Computed values

monoclinic Ta3Nb4VC6N2 (space group Cm) by RPBE (remark: doubtful: it includes the strain energy of another functional's geometry) → energy of mixing from Ta3Nb4VN8 and Ta3Nb4VC8 in the Cm structure -8.451 meV/atom